Simulation summary

compound; space group; system; theory; result
BrHIn; Immm; -; AFQMC; cohesive energy 2.625 eV/atom
LaAgMo2O8; I-4; -1.5% biaxial strain in the (001) plane; DFT (r2SCAN); "energy relative to the unstrained cell 2.932 meV/atom; mean in-plane stress, positive in tension -2.300 GPa"
Cd6S4SeTe; P3m1; -; Stillinger-Weber (force field); "elastic constant C44 31.71 GPa; Poisson's ratio (Hill average) 0.251; longitudinal speed of sound in a polycrystal 4.413 km/s; transverse speed of sound in a polycrystal 2.546 km/s; elastic Debye temperature 281.7 K"
GeN2SiTa4; P-6m2; -; DFT (PBEsol); volume 13.5 Å³/atom
Cs2I4Se; I4/mmm; biaxially strained by +2.4% in the (001) plane; CHGNet 0.3.0+D3(BJ) (machine-learned potential); lowest optical phonon at the zone centre (negative if imaginary) -31.50 cm⁻¹
HfTiN2S; I4mm; -; DFT (r2SCAN); volume 18.3 Å³/atom
HgNi7; Fm-3m; -; DFT (r2SCAN); net magnetic moment 0.55 μB/atom
InGa4P2As3; R3m; -1.2% biaxial strain in the (0001) plane; DFT (r2SCAN); "energy relative to the unstrained cell 3.543 meV/atom; mean in-plane stress, positive in tension -2.114 GPa"